Computed values

We ran DFT-HSE06 on a complex of an O monovacancy and a Ca dopant on a Hf site in m-hafnia (charge +1, spin 1/2, on the O site with 3 Hf at a mean 2.08 Å, about C1 symmetry, nucleus: O with 2 Hf at 1.98 to 2.06 Å and 1 Ca at 2.25 Å, 2.81 Å from the atom with the most spin) (remark: this charge is never the stable one) and found that its isotropic ¹⁷O hyperfine coupling a is -6.21 MHz, its axial ¹⁷O hyperfine coupling b (A∥ = a + 2b) is -6.04 MHz, its quadrupole coupling eQVzz/h of ¹⁷O is 1.56 MHz, its field-gradient asymmetry η is 0.65, its net spin on the atom (in its Voronoi cell) is 0.033 electrons and its net s spin on the atom (in its PAW sphere) is 0.001 electrons.
When a complex of an O monovacancy and a N dopant on an O site in C-type yttria (charge +2, spin 1/2, about C1 symmetry, nucleus: O with 4 Y at 2.22 to 2.42 Å, 4.16 Å from the atom with the most spin) is calculated with r2SCAN on HSE06 geometries (remark: in a test radical the isotropic part was over 25% off the all-electron value), the isotropic ¹⁷O hyperfine coupling a is -4.79 MHz and the axial ¹⁷O hyperfine coupling b (A∥ = a + 2b) is -3.14 MHz.
We ran PBEsol on HSE06 geometries on Ti on Zr's site next to a vacancy of O in monoclinic ZrO2 [P21/c] (charge 0, spin 1, on the O site with 3 Zr at a mean 2.09 Å, about C1 symmetry, nucleus: O with 2 Zr at 2.03 to 2.09 Å and 1 Ti at 2.04 Å, 2.04 Å from the atom with the most spin) and found that its isotropic ¹⁷O hyperfine coupling a is 2.69 MHz, its axial ¹⁷O hyperfine coupling b (A∥ = a + 2b) is -1.23 MHz, its quadrupole coupling eQVzz/h of ¹⁷O is 0.95 MHz and its net spin on the atom (in its Voronoi cell) is 0.033 electrons.
When a complex of a Ta dopant on a Hf site and a N dopant on an O site in HZO [Pc] (polar orthorhombic phase, Hf and Zr in alternate (001) planes, charge -1, spin 1/2, on the O site with 2 Hf and 2 Zr at a mean 2.19 Å, about C1 symmetry, nucleus: O with 1 Ta at 2.07 Å, 1 Zr at 2.13 Å and 1 Hf at 2.15 Å, 2.07 Å from the atom with the most spin) is calculated with r2SCAN on HSE06 geometries (remark: in a test radical the isotropic part was over 25% off the all-electron value), the isotropic ¹⁷O hyperfine coupling a is 0.45 MHz and the axial ¹⁷O hyperfine coupling b (A∥ = a + 2b) is -2.26 MHz.
We ran r2SCAN on HSE06 geometries on a complex of a Mg monovacancy and a F dopant on an O site in magnesium oxide (charge +2, spin 3/2, about C2v symmetry, nucleus: O with 6 Mg at 2.04 to 2.14 Å, 2.95 Å from the atom with the most spin, mean of 2 alike) (remark: HSE06, which gave the structure, may spread the hole too far; in a test radical the isotropic part was over 25% off the all-electron value) and found that its isotropic ¹⁷O hyperfine coupling a is -1.36 MHz and its axial ¹⁷O hyperfine coupling b (A∥ = a + 2b) is -2.25 MHz.
We ran DD-PBE0 on HSE06 geometries on a complex of a Sn dopant on a Ga site and a C dopant on an O site in monoclinic gallium(III) oxide (charge 0, spin 1/2, on the Ga site with 6 O at a mean 2.00 Å and the O site with 3 Ga at a mean 1.87 Å, about Cs symmetry, nucleus: O with 3 Ga at 1.84 to 1.96 Å, 2.75 Å from the atom with the most spin) (remark: this charge is never the stable one) and found that its isotropic ¹⁷O hyperfine coupling a is -31.4 MHz, its axial ¹⁷O hyperfine coupling b (A∥ = a + 2b) is -7.46 MHz, its quadrupole coupling eQVzz/h of ¹⁷O is 6.38 MHz and its net spin on the atom (in its Voronoi cell) is 0.050 electrons.
When C on Al's site next to Mg on Al's site in α-Al2O3 [R-3c] (charge +2, spin 1, about C1 symmetry, nucleus: O with 4 Al at 1.86 to 2.03 Å, 2.5 Å from the atom with the most spin) is calculated with DD-PBE0 on HSE06 geometries, the isotropic ¹⁷O hyperfine coupling a is -8.71 MHz, the axial ¹⁷O hyperfine coupling b (A∥ = a + 2b) is -7.94 MHz and the net spin on the atom (in its Voronoi cell) is 0.086 electrons.
We ran PBEsol on HSE06 geometries on a Fe dopant on a Ge site in rutile germania (charge -1, spin 5/2, about D2h symmetry, nucleus: O with 2 Ge at 1.83 Å and 1 Fe at 1.99 Å, 1.99 Å from the atom with the most spin, mean of 2 alike) and found that its isotropic ¹⁷O hyperfine coupling a is -18.0 MHz, its axial ¹⁷O hyperfine coupling b (A∥ = a + 2b) is -1.97 MHz, its quadrupole coupling eQVzz/h of ¹⁷O is 6.60 MHz and its net spin on the atom (in its Voronoi cell) is 0.101 electrons.
When interstitial N in zinc oxide (charge 0, spin 1/2, about Cs symmetry, nucleus: O with 4 Zn at 1.96 to 1.97 Å, 3.21 Å from the atom with the most spin, mean of 2 alike) is calculated with DFT-HSE06, the isotropic ¹⁷O hyperfine coupling a is -2.25 MHz, the axial ¹⁷O hyperfine coupling b (A∥ = a + 2b) is -0.91 MHz, the net spin on the atom (in its Voronoi cell) is 0.004 electrons and the net p spin on the atom (in its PAW sphere) is 0.003 electrons.
We ran DFT-HSE06 on a complex of a Zr dopant on a Si site and a S dopant on an O site in quartz (silica) [P3221] (charge +1, spin 1/2, about C1 symmetry, nucleus: O with 1 Si at 1.61 Å and 1 Zr at 1.90 Å, 2.91 Å from the atom with the most spin) and found that its isotropic ¹⁷O hyperfine coupling a is -3.97 MHz, its axial ¹⁷O hyperfine coupling b (A∥ = a + 2b) is -2.82 MHz, its quadrupole coupling eQVzz/h of ¹⁷O is -2.82 MHz, its field-gradient asymmetry η is 0.29, its net spin on the atom (in its Voronoi cell) is 0.017 electrons and its net s spin on the atom (in its PAW sphere) is 0.001 electrons.
When a Ni dopant on a Ti site in rutile titanium dioxide (charge +2, spin 1, about Cs symmetry, nucleus: O with 1 Ni at 1.85 Å and 2 Ti at 1.95 to 1.98 Å, 2.79 Å from the atom with the most spin, mean of 2 alike) is calculated with r2SCAN on HSE06 geometries (remark: a lower, rearranged state exists; the ground state is unsure; in a test radical the isotropic part was over 25% off the all-electron value), the isotropic ¹⁷O hyperfine coupling a is 1.93 MHz and the axial ¹⁷O hyperfine coupling b (A∥ = a + 2b) is 2.22 MHz.
When La on Hf's site next to P on Si's site in HfSiO4 [I41/amd] (charge -1, spin 1/2, about C1 symmetry, nucleus: O with 1 P at 1.67 Å and 2 Hf at 2.07 to 2.21 Å, 1.67 Å from the atom with the most spin) is calculated with DD-PBE0 on HSE06 geometries (remark: this charge is never the stable one), the isotropic ¹⁷O hyperfine coupling a is -137 MHz, the axial ¹⁷O hyperfine coupling b (A∥ = a + 2b) is -26.9 MHz, the quadrupole coupling eQVzz/h of ¹⁷O is -4.08 MHz and the net spin on the atom (in its Voronoi cell) is 0.165 electrons.